Computed values

According to PET-OMAD-S (machine-learned potential), ZrLa4N5 in I4/m has a volume of 16.7 Å³ per atom.

According to r2SCAN meta-GGA, Hg3S2Se in R3m has a volume of 27.2 Å³ per atom.

At the CHGNet 0.3.0 (machine-learned potential) level, Ru7Ti2 in Fmmm ([001] axis strained uniaxially by +0.5%) shows a volume of 14.9 Å³ per atom.

According to BEEF-vdW, Sn3TaSSe7 in P3m1 (biaxial ε∥ = -1%, (0001) plane) has a volume of 27.3 Å³ per atom.